DFT-LDA predicts that WC-type TaC (P-6m2) has a formation enthalpy of -0.25 eV atom⁻¹. Experiment gives TaC (Fm-3m) a formation enthalpy of -0.759 eV/atom (298 K).
optB88-vdW predicts that Fe₃Co₄ (R3̄m) (remark: doubtful: it includes the strain energy of another functional's geometry) has a formation enthalpy of 0.18 eV atom⁻¹.
PET-OMat-S (machine-learned potential) gives Co₃Ir (P4/mmm) a formation enthalpy of 0.06 eV atom⁻¹.
MS2 gives BaBSiH (P3m1) (remark: doubtful: it includes the strain energy of another functional's geometry) a formation enthalpy of -0.15 eV atom⁻¹.
PBEsol+D3(BJ) predicts that a sheet of P2O3 (remark: doubtful: it includes the strain energy of another functional's geometry) has a formation enthalpy of -1.53 eV atom⁻¹.
PET-OMat-S (machine-learned potential) gives HfNb₇C₂N₆ (Pmm2) a formation enthalpy of -0.94 eV atom⁻¹.
rev-vdW-DF2 gives BiNbC₂ (P3m1) (remark: doubtful: it includes the strain energy of another functional's geometry) a formation enthalpy of 0.79 eV atom⁻¹.
DFT (PBE) gives Li₇VO₆ (R3) (remark: doubtful: it includes the strain energy of another functional's geometry) a formation enthalpy of -1.97 eV atom⁻¹.